{"formula": "C₆H₈N₂OS", "sg": "P2₁/c", "xc": "r2SCAN+rVV10", "formation energy relative to the convex hull [meV/atom]": 204, "cohesive energy Ec [eV atom⁻¹]": 4.63, "ρ [g/cm3]": 1.45}
{"formula": "Ni2Rh2IrPt2", "sg": "C2/m", "xc": "r²SCAN", "shear modulus μ [GPa]": 107, "Young's modulus [GPa]": 281, "Poisson's ratio": 0.31, "ρ [g/cm3]": 15.8, "bulk modulus [GPa]": 244, "universal elastic anisotropy index": 0.58}
{"formula": "NiAuGa", "sg": "Cmcm", "xc": "r²SCAN", "mean Bader charge on nickel atoms [e]": -0.19, "mean Bader charge on gold atoms [e]": -0.29, "mean Bader charge on gallium atoms [e]": 0.48}
{"formula": "TlPSe₂S", "sg": "Immm", "xc": "r2SCAN+rVV10", "S 3p orbital occupancy per atom": 4.3, "occupied S 3p band centre relative to the VBM [eV]": -3.74}
{"formula": "strontium tellurite", "sg": "R3̄", "xc": "r2SCAN+rVV10", "effective mass of electrons in the (001) plane [m_e]": 1.3, "c-axis electron effective mass [m_e]": 4.1}
{"formula": "CoPuO₄", "sg": "Cmmm", "xc": "r2SCAN+U", "volume per atom [Å³ per atom]": 12.2}
{"formula": "TiFeGa₅", "sg": "P4/mmm", "xc": "r²SCAN", "volume per atom [Å³ per atom]": 15.2}
{"formula": "Th₃HgC", "sg": "Pm3̄m", "xc": "r²SCAN", "dNN(Th–C) [angstrom]": 2.54, "dNN(Th–Hg) [angstrom]": 3.59}